Calculated properties

Crystal; Symmetry; Theory; net magnetic moment μ [μ_B/atom]
Ba₂CuF₆; Cmce, no. 64; r2SCAN meta-GGA; 0.11
BiFeO₄; I4₁md, no. 109; r²SCAN+U; 0.00
Ba₂Ni₂Rh; R3̄m, no. 166; r²SCAN+rVV10; 0.15
Sr3Fe2RuO9; P-3m1; r²SCAN+U; 0.40
BaNiCl₅; Immm, no. 71; r²SCAN+U+rVV10; 0.00
BaCaNiGa; R3m, no. 160; r²SCAN+rVV10; 0.00
Ta₂VTe₆; C2/m, no. 12; r²SCAN+rVV10; 0.00
RuBrCl₅; C2/c, no. 15; r²SCAN+rVV10; 0.00